We ran r²SCAN+rVV10 on a surface O atom (bonded to 3 La, and to Si of the adsorbate; 0.6 Å above the adsorbate-free surface's top heavy atom) beside reacted SiCl4 (split into Cl3Si (on La and O) and Cl (on La)) on bare h-La2O3(0001) (at a coverage of 0.83/nm²) (remark: other products may be lower) and found that its d_min(O–La) is 2.65 Å, its distance from O to its farthest bonded La neighbor is 2.66 Å and its distance from surface O to the bonded Si atom of the adsorbate is 1.59 Å.